DFT results

compound; case; theory; remark; result
amorphous Al2O3 with 7.2 OH per nm²; "reaction WF6 → WF5* + F* at a full inhibitor layer of acetic acid (bound by AcOH + OH* → C2H3O2* + H2O; 5.4 per nm²), less one molecule per cell,, 1.11 nm² cell"; r²SCAN+rVV10; "a surface atom is drawn up, over an unknown barrier; one patch of a glass that a learned potential made; the reference layer relaxed to a lower form; the slab has a lower form"; "transition-state Bader charge of the reacting O atom -1.14 e; transition-state Bader charge of the reacting Al atom 2.60 e; transition-state Bader charge of the reacting W atom 3.43 e; transition-state Bader charge of the reacting F atom -0.86 e"
amorphous SiO2 surface with an OH density of 4.1 nm⁻²; reaction O-H* + Si(nPr)(OMe)3 → O-Si(OMe)3* + C3H8 (first ligand exchange), A = 1.45 nm² per surface cell; r²SCAN+rVV10; one patch of a glass that a learned potential made; "transition-state Bader charge of the reacting O atom -1.57 e; transition-state Bader charge of the reacting H atom 0.46 e; transition-state Bader charge of the reacting Si atom 3.25 e; transition-state Bader charge of the reacting C atom -0.69 e"
bare Ru(0001); "reaction RuO4 → RuO3* + O* at a full inhibitor layer of butyl(dimethylamino)dimethylsilane (bound by SiMe2(nBu)(NMe2) → SiC8H20N* + ½ H2; 1.9 per nm²), less one molecule per cell,, 1.57 nm² cell"; r²SCAN+rVV10; an unconfirmed saddle; transition-state Bader charge of the reacting O atom -0.97 e
amorphous HfO2 surface with an OH density of 6.7 nm⁻²; "reaction O-H* + Hf(MeCp)2Me2 → O-Hf(MeCp)2Me* + CH4 (Hf(MeCp)2Me2 = dimethylbis(methylcyclopentadienyl)hafnium) at a full inhibitor layer of acetic acid (bound by AcOH + OH* → C2H3O2* + H2O; 6.7 per nm²), less one molecule per cell,, A = 1.19 nm² per cell"; r²SCAN+rVV10; "a surface atom is drawn up, over an unknown barrier; an unconfirmed saddle; one patch of a glass that a learned potential made"; "transition-state Bader charge of the reacting O atom -1.29 e; transition-state Bader charge of the reacting H atom 0.47 e; transition-state Bader charge of the reacting Hf atom 2.24 e; transition-state Bader charge of the reacting C atom -0.45 e"